Simulation summary

Compound & Case & Functional & Shortest adsorbate-surface Si(ads)···S(surf) contact (non-bonded) [Å] \\
\hline
trisilylamine adsorbed on a free monolayer of MoS2 & coverage 0.72 × 10¹⁴ cm⁻², molecular state & r²SCAN+rVV10 & 3.91 \\